First-principles data

Q: What does optB88-vdW//rev-vdW-DF2 give for the reaction Ru(acac)2(CO)2(g) → Ru(s) + 3 C2H2(g) + 6 CO(g) + 4 H2(g) (acac: acetylacetonate) (remark: this method missed its lab check, putting depositions too far uphill)?
A: The electronic contribution to the reaction energy is 15.30 eV, the reaction free energy at 200 °C with each gas at 1 bar is 5.28 eV, the reaction free energy at 300 °C with each gas at 1 bar is 3.51 eV and the reaction free energy at 400 °C with each gas at 1 bar is 1.75 eV.

Q: What does RPBE//rev-vdW-DF2 give for the reaction Mo(PhMe)2(g) + 14 H2O(g) → Mo(s) + 14 CO(g) + 22 H2(g) (remark: this method missed its lab check, putting depositions too far uphill)?
A: The electronic contribution to the reaction energy is 20.85 eV, the reaction free energy at 200 °C with each gas at 1 bar is 2.77 eV, the reaction free energy at 300 °C with each gas at 1 bar is -0.02 eV and the reaction free energy at 400 °C with each gas at 1 bar is -2.85 eV.